Calculated properties

Mn2Ge, thin (10-10)-oriented layer, ~14 Å thick, outermost Mn replaced by Fe by HSEsol → density of states within about 0.2 eV of the Fermi level 0.343 states/eV per atom, spin polarisation near the Fermi level -23.25 %, largest spin moment on one atom 3.750 μB
HgSb2(110) surface [I4_1/amd, No. 141], film thickness 6.2 Å by r2SCAN+SOC (remark: doubtful) → density of states within about 0.2 eV of the Fermi level 0.641 states/eV per atom
Pt2CuZn [I4/mmm], (100) surface, 5.9 Å film by SOGGA → density of states within about 0.2 eV of the Fermi level 0.524 states/eV per atom
GaNi5Ir2(110) surface [Fmmm, No. 69], film thickness 10.4 Å by HSE06 → density of states within about 0.2 eV of the Fermi level 0.725 states/eV per atom
rock salt tantalum(IV) carbide(001) surface [Fm-3m, No. 225], film thickness 11.1 Å by r2SCAN → density of states within about 0.2 eV of the Fermi level 0.310 states/eV per atom
Pd2NiAu3Sn6 [C2/m], (100) surface, 10.8 Å film by HSE06 → density of states within about 0.2 eV of the Fermi level 0.397 states/eV per atom
Zr8NO2, thin (10-10)-oriented layer, slab thickness of about 12 Å, indexed in the ordered cell, O atoms nearest the surface replaced with C by r2SCAN → density of states within about 0.2 eV of the Fermi level 0.661 states/eV per atom
RuNiBaGe2 [I-4m2, No. 119] by HSE06 → density of states within about 0.2 eV of the Fermi level 0.236 states/eV per atom
NiCoRu(100) surface [C2/m, No. 12], film thickness 15.7 Å by HISS → density of states within about 0.2 eV of the Fermi level 0.298 states/eV per atom, spin polarisation near the Fermi level -13.22 %, largest spin moment on one atom 2.086 μB
Nb2WTiO8 [Cmmm], (100) surface, 10.2 Å film by PBEsol → density of states within about 0.2 eV of the Fermi level 0.451 states/eV per atom
Ti3Zr2Ge4(010) surface [P2_1/c, No. 14], film thickness 6.9 Å by HSEsol → density of states within about 0.2 eV of the Fermi level 0.566 states/eV per atom
ordered Zr0.2Ti0.8Fe [P4/mmm, No. 123] by v2-sregTM → density of states within about 0.2 eV of the Fermi level 0.289 states/eV per atom